Calculated properties

According to RPBE, Ta at the Rh(111)/α-Al$_{2}$O$_{3}$(0001) coincidence interface with Al-terminated α-Al$_{2}$O$_{3}$ (one impurity atom per 0.75 nm², near-coincidence match of 3:1 surface cells, in-plane rotation 30°, misfit accommodated by straining Al$_{2}$O$_{3}$ -2.2% and -2.2%) (remark: the same calculation in r2SCAN missed its lab check; an idealized interface, with no sites tried inside the Al2O3; the cell's two interfaces act on each other across the thin layer) has a Rice-Wang change in the work of separation per solute atom (negative if embrittling) (solute on the Rh fracture surface) of -0.05 eV.
At the RPBE level, C_i at the Σ5 (310)[001] STGB of CsCl-type RhAl (one solute per 0.84 nm² of boundary area) (remark: not checked against measurements) shows a Rice-Wang change in the work of separation per solute atom (negative if embrittling) (solute left where the cleavage finds it) of 0.15 eV.